Simulation summary

SG4 gives tetragonal Ba2Se2Te (I4/mmm) a lowest Γ-point phonon frequency excluding acoustic modes (imaginary reported as negative) of 23.64 cm⁻¹, a strong optical absorption onset E_onset at 10 μm⁻¹ of 2.071 eV, an optical reflectivity at a wavelength of 589 nm of 34.22 %, a 589 nm refractive index of 3.747, a k at 589 nm of 0.498 and a 193 nm refractive index of 1.538.